DFT results

* CaLa₂Pd, (100) slab, ca. 11 Å thick, in the ordered crystal's own setting, outermost Ca sites occupied by Sr: HSE12s work function 2.61 eV
* Ta4Al2CN (space group P-3m1), (11-20) surface, 4.5 Å film: r2SCAN+SOC work function 3.82 eV